First-principles data

Task: estimate the DFT (r2SCAN) result for InVO4-V.
Answer: shortest distance from In to another atom 2.080 Å